First-principles data

We ran B2GP-PLYP-D3(BJ)//ωB97X-D3(BJ) on the gas-phase dissociation La(NH2)(NMe2)2 → La(NH2)(NMe2) + NMe2 (remark: not checked against measurements) and found that its 0 K bond dissociation energy is 3.50 eV.
We ran B2GP-PLYP-D3(BJ)//ωB97X-D3(BJ) on the gas-phase dissociation NiH(dmamp) → NiH + dmamp (dmamp: 1-dimethylamino-2-methyl-2-propoxo) (remark: not checked against measurements; spin-contaminated) and found that its 0 K bond dissociation energy is 4.23 eV.
When the gas-phase dissociation LaH(iPr)2 → La(iPr)2 + H is calculated with ωB97M-V//ωB97X-D3(BJ) (remark: not checked against measurements), the 0 K bond dissociation energy is 3.09 eV.
When the gas-phase dissociation CoCp(NH3) → Co(NH3) + Cp is calculated with CCSD(T)//ωB97X-D3(BJ) (remark: not checked against measurements; some of this molecule's thresholds have a large triples correction; a ground state's spin is unsure), the 0 K bond dissociation energy is 3.95 eV.
We ran B2GP-PLYP-D3(BJ)//ωB97X-D3(BJ) on the gas-phase dissociation NbF5(OMe2) → NbF5 + Me2O (remark: not checked against measurements) and found that its 0 K bond dissociation energy is 1.06 eV.
When the gas-phase dissociation LaEt2(NH2) → LaEt2 + NH2 is calculated with CCSD(T)//ωB97X-D3(BJ) (remark: not checked against measurements), the 0 K bond dissociation energy is 4.06 eV.
When the gas-phase dissociation CuCl(C2Me2) → CuCl + MeC≡CMe (C2Me2: 2-butyne) is calculated with CCSD(T)//ωB97X-D3(BJ) (remark: not checked against measurements), the 0 K bond dissociation energy is 1.95 eV.
When the gas-phase dissociation BBr3(NHMe2) → BBr2(NHMe2) + Br is calculated with CCSD(T)//ωB97X-D3(BJ) (remark: not checked against measurements), the 0 K bond dissociation energy is 4.11 eV.
We ran B2GP-PLYP-D3(BJ)//ωB97X-D3(BJ) on the gas-phase dissociation SiMe3(hfac) → SiMe2(hfac) + CH3 (hfac: hexafluoroacetylacetonato) (remark: not checked against measurements) and found that its 0 K bond dissociation energy is 1.52 eV.
When the gas-phase dissociation CrO2(OH)(OiPr) → CrO(OH)(OiPr) + O is calculated with B2GP-PLYP-D3(BJ)//ωB97X-D3(BJ) (remark: not checked against measurements; the double hybrid and the other functionals disagree; spin-contaminated), the 0 K bond dissociation energy is 6.18 eV.
We ran B2GP-PLYP-D3(BJ)//ωB97X-D3(BJ) on the gas-phase dissociation YCl3(NMe3) → YCl3 + NMe3 (remark: not checked against measurements) and found that its 0 K bond dissociation energy is 1.87 eV.
When the gas-phase dissociation TeMe(OtBu) → Te(OtBu) + CH3 is calculated with r2SCAN-D4//ωB97X-D3(BJ) (remark: not checked against measurements), the 0 K bond dissociation energy is 2.03 eV.